crystal, symmetry, system, method, remark, result
clean Ir(111) surface, -, "C atom (bonded to H, 2 C and Ru; C-C 1.42 to 1.44 Å, C-Ru 2.24 Å; one of 5 alike) of intact adsorbed RuCp2, coverage 0.98 × 10¹⁴ cm⁻²", r²SCAN on r²SCAN+rVV10 geometries, "partly dissociated, with a bond stretched by over 18%; at best metastable, as a reacted form is lower", Q_Bader of C (ground state) -0.09 e; spread of initial-state C 1s binding-energy shifts over like sites (maximum minus minimum) 0.07 eV
"dried amorphous SiO2, with strained, exposed Si and 1.4 free OH per nm²", -, "C atom (bonded to 2 H, N and C; one of 4 alike) of intact adsorbed Zr(NEtMe)4, coverage 0.69 per nm²", r²SCAN on r²SCAN+rVV10 geometries, "one small patch, and a learned potential made the glass; the surface is metastable, as it has a lower form; at best metastable, as a reacted form is lower", "Q_Bader of C (ground state) 0.40 e; final-state Bader charge of C, including the core-hole charge -0.72 e; core-hole-induced increase in the adsorbate's Bader electron count (overestimates CT) 0.07; spread of initial-state C 1s binding-energy shifts over like sites (maximum minus minimum) 0.16 eV"
bare TiN(100), -, "C atom (bonded to N and 4 Ti of the surface) of reacted CF (split into C (on N and Ti) and F (on Ti)), coverage 0.86 per nm²", r²SCAN on r²SCAN+rVV10 geometries, other products may be lower, "Q_Bader of C (ground state) -0.21 e; final-state Bader charge of C, including the core-hole charge -0.81 e; core-hole-induced increase in the adsorbate's Bader electron count (overestimates CT) 1.60"
clean (100) surface of silicon with p(2×2) ordering of buckled dimers, -, "C atom (bonded to 3 H and Pt; C-Pt 2.12 Å; one of 2 alike) of intact adsorbed Pt(MeCp)Me3, coverage 0.85 × 10¹⁴ cm⁻²", r²SCAN on r²SCAN+rVV10 geometries, "partly dissociated, with a bond stretched by over 18%; at best metastable, as a reacted form is lower", "Q_Bader of C (ground state) -0.23 e; final-state Bader charge of C, including the core-hole charge -1.11 e; core-hole-induced increase in the adsorbate's Bader electron count (overestimates CT) 0.22; spread of initial-state C 1s binding-energy shifts over like sites (maximum minus minimum) 0.36 eV"
bare Al(111), -, "C atom (in C5H5; bonded to H and 2 C; one of 4 alike) of the adsorbed product of the step RuCp2 → Ru(C5H5)* + C5H5*, coverage 0.91 per nm²", r²SCAN on r²SCAN+rVV10 geometries, the product may have lower forms, "Q_Bader of C (ground state) -0.21 e; final-state Bader charge of C, including the core-hole charge -1.31 e; core-hole-induced increase in the adsorbate's Bader electron count (overestimates CT) 0.57; spread of initial-state C 1s binding-energy shifts over like sites (maximum minus minimum) 0.25 eV"
"hydroxylated α-Al2O3(0001), with 15.3 bridging OH per nm²", -, "C atom (in a molecule with no bond to the surface; bonded to N and 3 C; one of 2 alike) of intact adsorbed Mo(NtBu)2(NMe2)2, coverage 0.73 per nm²", r²SCAN on r²SCAN+rVV10 geometries, -, "Q_Bader of C (ground state) 0.47 e; final-state Bader charge of C, including the core-hole charge -0.65 e; core-hole-induced increase in the adsorbate's Bader electron count (overestimates CT) 0.06"
"TiO2(001) (anatase, hydroxylated, terminal OH at 4.7 nm⁻²)", -, "C atom (bonded to N and 2 C; C-N 1.37 Å, C-C 1.40 to 1.41 Å) of intact adsorbed benzotriazole, coverage 0.78 × 10¹⁴ cm⁻²", r²SCAN on r²SCAN+rVV10 geometries, the real surface's full reconstruction is left out, "Q_Bader of C (ground state) 0.48 e; final-state Bader charge of C, including the core-hole charge -0.81 e; core-hole-induced increase in the adsorbate's Bader electron count (overestimates CT) 0.11"
hydroxylated (0001) surface of hexagonal La2O3 with 10.0 OH groups per nm², -, "C atom (in C6H16N2Zr; bonded to 3 H and C; one of 2 alike) of the adsorbed product of the step O-H* + O-Zr(NEtMe)3* → (O)2Zr(NEtMe)2* + HNEtMe (earlier: Zr(NEtMe)4 binds at O-H and loses NEtMe as HNEtMe), coverage 0.83 × 10¹⁴ cm⁻²", r²SCAN on r²SCAN+rVV10 geometries, "one of several forms of this termination; the surface is metastable, as it has a lower form; the product may have lower forms", Q_Bader of C (ground state) 0.03 e; spread of initial-state C 1s binding-energy shifts over like sites (maximum minus minimum) 0.30 eV
"TaN(100) (cubic, clean, distorted)", -, "C atom (bonded to O and Co; one of 2 alike) of intact adsorbed dicobalt hexacarbonyl tert-butylacetylene, coverage 0.65 × 10¹⁴ cm⁻²", r²SCAN on r²SCAN+rVV10 geometries, "the thin slab distorts; the surface is metastable, as it has a lower form; a lower magnetic state wasn't used; partly dissociated, with a bond stretched by over 18%", "Q_Bader of C (ground state) 0.97 e; final-state Bader charge of C, including the core-hole charge 0.32 e; core-hole-induced increase in the adsorbate's Bader electron count (overestimates CT) 0.84"
amorphous InGaZnO4 with 6.9 OH per nm², -, "C atom (in C3H7AlO; bonded to H, O and 2 C) of the adsorbed product of the step O-H* + O-AlMe(OiPr)* → (O)2Al(OiPr)* + CH4 (earlier: AlMe2(OiPr) monomer binds at O-H and loses Me as CH4), coverage 0.86 per nm²", r²SCAN on r²SCAN+rVV10 geometries, "one small patch, and a learned potential made the glass; the surface is metastable, as it has a lower form; the product may have lower forms", "Q_Bader of C (ground state) 0.47 e; final-state Bader charge of C, including the core-hole charge -0.59 e; core-hole-induced increase in the adsorbate's Bader electron count (overestimates CT) 0.16"
bare GaN(10-10), -, "C atom (bonded to O and Mo, and to N of the surface) of intact adsorbed Mo(CO)6, coverage 1.01 per nm²", r²SCAN on r²SCAN+rVV10 geometries, -, Q_Bader of C (ground state) 1.06 e
4H-SiC, P63mc, "Ga on Si's site next to interstitial O, 4H polytype, charge +1, on the Si site with 4 C at 1.88 to 1.89 Å and the C site with 4 Si at 1.88 to 1.90 Å, atom: C with 1 O at 1.31 Å and 2 Si at 1.84 Å, 1.3 Å from the defect", r²SCAN, -, QTAIM atomic charge of C in the ground state -0.51 e
clean Co(0001) surface, -, "C atom (bonded to H, 2 C and Ru; one of 4 alike) of intact adsorbed tricarbonyl(1,3-cyclohexadiene)ruthenium, coverage 1.19 × 10¹⁴ cm⁻²", r²SCAN on r²SCAN+rVV10 geometries, -, "Q_Bader of C (ground state) -0.11 e; final-state Bader charge of C, including the core-hole charge -1.16 e; core-hole-induced increase in the adsorbate's Bader electron count (overestimates CT) 0.84; spread of initial-state C 1s binding-energy shifts over like sites (maximum minus minimum) 0.29 eV"
clean Ta(110) surface, -, "C atom (bonded to 3 H and Si, and to Ta of the surface) of intact adsorbed SiMe3(NHSiMe3), coverage 0.81 × 10¹⁴ cm⁻²", r²SCAN on r²SCAN+rVV10 geometries, -, "Q_Bader of C (ground state) -0.81 e; final-state Bader charge of C, including the core-hole charge -1.52 e; core-hole-induced increase in the adsorbate's Bader electron count (overestimates CT) 0.49"
clean Ni(111) surface, -, "C atom (in C2H5S; bonded to 3 H and C) of reacted EtSH (split into C2H5S (on Ni) and H (on Ni)), coverage 1.20 × 10¹⁴ cm⁻²", r²SCAN on r²SCAN+rVV10 geometries, other products may be lower; the hole is probably overscreened in this small cell, "final-state Bader charge of C, including the core-hole charge -1.13 e; core-hole-induced increase in the adsorbate's Bader electron count (overestimates CT) 0.48"
"hydroxylated monoclinic HfO2(-111), with 2.3 terminal OH and 2.3 bridging OH per nm²", -, "C atom (bonded to 3 H and C; one of 2 alike) of intact adsorbed HNEt2, coverage 0.76 per nm²", r²SCAN on r²SCAN+rVV10 geometries, -, "Q_Bader of C (ground state) 0.04 e; final-state Bader charge of C, including the core-hole charge -1.11 e; core-hole-induced increase in the adsorbate's Bader electron count (overestimates CT) 0.10; spread of initial-state C 1s binding-energy shifts over like sites (maximum minus minimum) 0.23 eV"